{"formula": "V_Ge center in the near-interface region of SiO2-on-Si0.75Ge0.25(001) with Si0.75Ge0.25 strained in plane to Si", "case": "4.7 Å into the Si0.75Ge0.25 from interface 2, at a site bonded to 1 Ge + 3 Si", "xc": "HSE06", "remark": "one site in one model; a nearby site is lower; a lower state of another sort isn't counted; the defect moves or rebonds away from this site; not converged with the cell's size; this method missed its lab check", "Fermi level position above the Si0.75Ge0.25 VBM where the stable charge state changes between 0 and -1 [eV]": 0.26, "(0/-1) charge transition level below the CBM of Si0.75Ge0.25 [eV]": 0.65, "ε(0/-1) − E_VBM, a-SiO2 [eV]": 4.67, "E_CBM(a-SiO2) − ε(0/-1) [eV]": 2.80}
{"formula": "a Ge vacancy near the interface of pseudomorphic Si on Si0.75Ge0.25(001)", "case": "7.5 Å into the Si0.75Ge0.25 from interface 1, at a site bonded to 2 Ge + 2 Si", "xc": "HISS", "remark": "one site in one model; a nearby site is lower; a lower state of another sort isn't counted; includes a wider rearrangement of the stack; the same calculation in HSE06 missed its lab check", "Fermi level position above the Si0.75Ge0.25 VBM where the stable charge state changes between -1 and -2 [eV]": 1.05}